Simulation summary

According to r2SCAN, In5SnSb3Te in P1 has a free path beyond which half of the heat is carried at 300 K by the Boltzmann equation in r2SCAN of 155.8 nm, a share of the heat-carrying phonons' scattering that is by four-phonon collisions at 300 K by the Boltzmann equation in r2SCAN of 16.4 % and a rise in the lattice thermal conductivity in r2SCAN at 300 K with one isotope of each element of 0.52 %.